First-principles data

gaseous ZrI, name: zirconium monoiodide
functional: CCSD(T)//ωB97X-D3(BJ)
remark: not checked against measurements; a ground state's spin is unsure; probably a little low, as the bonds to iodine come out too short
vertical electron affinity: 1.31 eV

gaseous Cu(OH)(dmap), name: (1-dimethylamino-2-propoxo)(hydroxo)copper
functional: PBE0-D3(BJ)//ωB97X-D3(BJ)
remark: not checked against measurements; the double hybrid and the other functionals disagree
vertical electron affinity: 0.79 eV
adiabatic electron affinity (AEA) for forming the rearranged anion: 1.61 eV
VDE (rearranged anion): 2.91 eV

gaseous PdI2, name: palladium diiodide
functional: PBE0-D3(BJ)//ωB97X-D3(BJ)
remark: not checked against measurements; probably a little low, as the bonds to iodine come out too short
vertical electron affinity: 2.48 eV
first VDE of the corresponding monoanion: 3.95 eV

gaseous NiCl(NH2), name: amidochloronickel
functional: ωB97M-V//ωB97X-D3(BJ)
remark: not checked against measurements
vertical electron affinity: 1.96 eV
AEA: 2.02 eV
first VDE of the corresponding monoanion: 2.06 eV

gaseous Mo(NtBu)2H2, name: bis(tert-butylimido)dihydridomolybdenum
functional: B2GP-PLYP-D3(BJ)//ωB97X-D3(BJ)
remark: not checked against measurements
vertical electron affinity: 0.45 eV
AEA: 0.97 eV
first VDE of the corresponding monoanion: 1.47 eV

gaseous IrI(CO)3, name: tricarbonyliodoiridium
functional: r2SCAN-D4//ωB97X-D3(BJ)
remark: not checked against measurements; probably a little low, as the bonds to iodine come out too short
vertical electron affinity: 1.58 eV
first VDE of the corresponding monoanion: 2.39 eV

gaseous [CuI]2, name: copper monoiodide dimer
functional: r2SCAN-D4//ωB97X-D3(BJ)
remark: not checked against measurements; probably a little low, as the bonds to iodine come out too short
vertical electron affinity: 0.88 eV
VDE (rearranged anion): 2.43 eV

gaseous CuCl(py), name: chloro(pyridine)copper
functional: B2GP-PLYP-D3(BJ)//ωB97X-D3(BJ)
remark: not checked against measurements
vertical electron affinity: 0.44 eV
AEA: 0.73 eV
first VDE of the corresponding monoanion: 0.81 eV

gaseous RuO2I2, name: diiododioxoruthenium
functional: B2GP-PLYP-D3(BJ)//ωB97X-D3(BJ)
remark: not checked against measurements; probably a little low, as the bonds to iodine come out too short
vertical electron affinity: 2.24 eV
first VDE of the corresponding monoanion: 2.63 eV

gaseous CrO2, name: chromium dioxide
functional: B2GP-PLYP-D3(BJ)//ωB97X-D3(BJ)
remark: not checked against measurements; spin-contaminated
vertical electron affinity: 2.05 eV
AEA: 2.19 eV
first VDE of the corresponding monoanion: 2.44 eV

gaseous BiI, name: bismuth monoiodide
functional: PBE0-D3(BJ)//ωB97X-D3(BJ)
remark: not checked against measurements; probably a little low, as the bonds to iodine come out too short
vertical electron affinity: 1.53 eV

gaseous (CF3CO)2O, name: trifluoroacetic anhydride
functional: PBE0-D3(BJ)//ωB97X-D3(BJ)
remark: not checked against measurements
vertical electron affinity: 0.77 eV
first VDE of the corresponding monoanion: 2.84 eV

gaseous GeCl2I2, name: dichlorodiiodogermane
functional: B2GP-PLYP-D3(BJ)//ωB97X-D3(BJ)
remark: not checked against measurements; probably a little low, as the bonds to iodine come out too short
vertical electron affinity: 1.31 eV
first VDE of the corresponding monoanion: 3.22 eV

gaseous OsI3, name: osmium triiodide
functional: ωB97M-V//ωB97X-D3(BJ)
remark: not checked against measurements; probably a little low, as the bonds to iodine come out too short
vertical electron affinity: 2.90 eV
first VDE of the corresponding monoanion: 3.79 eV

gaseous RhI2, name: rhodium diiodide
functional: r2SCAN-D4//ωB97X-D3(BJ)
remark: not checked against measurements; a ground state's spin is unsure; probably a little low, as the bonds to iodine come out too short
vertical electron affinity: 3.24 eV

gaseous CCl2, name: dichloromethylene
functional: r2SCAN-D4//ωB97X-D3(BJ)
remark: not checked against measurements
vertical electron affinity: 1.34 eV
first VDE of the corresponding monoanion: 2.05 eV

gaseous CoI2, name: cobalt diiodide
functional: PBE0-D3(BJ)//ωB97X-D3(BJ)
remark: not checked against measurements; probably a little low, as the bonds to iodine come out too short
vertical electron affinity: 2.68 eV
first VDE of the corresponding monoanion: 2.78 eV

gaseous [GaI3]2, name: gallium triiodide dimer
functional: B2GP-PLYP-D3(BJ)//ωB97X-D3(BJ)
remark: not checked against measurements; probably a little low, as the bonds to iodine come out too short
vertical electron affinity: 1.63 eV
VDE (rearranged anion): 4.22 eV

gaseous IrOI, name: iodooxoiridium
functional: ωB97M-V//ωB97X-D3(BJ)
remark: not checked against measurements; a ground state's spin is unsure; spin-contaminated; probably a little low, as the bonds to iodine come out too short
vertical electron affinity: 2.55 eV
first VDE of the corresponding monoanion: 2.83 eV

gaseous HfI(NMe2)2, name: bis(dimethylamido)iodohafnium
functional: r2SCAN-D4//ωB97X-D3(BJ)
remark: not checked against measurements; probably a little low, as the bonds to iodine come out too short
vertical electron affinity: 0.28 eV
first VDE of the corresponding monoanion: 0.50 eV

gaseous Rh(OAc)3, name: tris(acetato)rhodium
functional: ωB97M-V//ωB97X-D3(BJ)
remark: not checked against measurements
vertical electron affinity: 0.32 eV
AEA: 2.04 eV
first VDE of the corresponding monoanion: 3.94 eV

gaseous RuI(CO)3, name: tricarbonyliodoruthenium
functional: r2SCAN-D4//ωB97X-D3(BJ)
remark: not checked against measurements; probably a little low, as the bonds to iodine come out too short
vertical electron affinity: 2.62 eV
first VDE of the corresponding monoanion: 3.62 eV

gaseous FeI2(CO), name: carbonyldiiodoiron
functional: CCSD(T)//ωB97X-D3(BJ)
remark: not checked against measurements; probably a little low, as the bonds to iodine come out too short
vertical electron affinity: 2.03 eV
first VDE of the corresponding monoanion: 3.24 eV

gaseous WF2, name: tungsten difluoride
functional: B2GP-PLYP-D3(BJ)//ωB97X-D3(BJ)
remark: not checked against measurements; a ground state's spin is unsure; spin-contaminated
vertical electron affinity: 1.00 eV